DFT results

hexagonal FeY6Sb2 (P-62m) by r²SCAN+rVV10 => formation energy per atom -0.6 eV/atom
tetragonal AuZr2 (I4/mmm) by r²SCAN => formation energy per atom -0.5 eV/atom
cubic Mg6GeO8 (Fm-3m) by HSE06 => formation energy per atom -2.6 eV/atom
monoclinic Zn2Ge3O8 (C2/m) by r²SCAN => formation energy per atom -1.7 eV/atom
Sc4Mg5 (I4/mmm) by r²SCAN => formation energy per atom 0.0 eV/atom
δ-TaN (Fm-3m) by r²SCAN => formation energy per atom -1.0 eV/atom; vs expt.: TaN (hexagonal): formation enthalpy = -251 kJ/mol (298 K)
AgMgF3 (Pnma) by r²SCAN+rVV10 => formation energy per atom -2.8 eV/atom
tetragonal AlGaLi2S4 (I-4) by HSE06 => formation energy per atom -1.3 eV/atom
rhombohedral Ag3NdTe3 (R-3) by r²SCAN => formation energy per atom -0.7 eV/atom
Cu3SiSe4 (I-42m) by r²SCAN => formation energy per atom -0.4 eV/atom
α-TaBiO4 by r²SCANh => formation energy per atom -2.4 eV/atom
Ta3Se (P4/nmm) by r²SCAN+rVV10 => formation energy per atom -0.4 eV/atom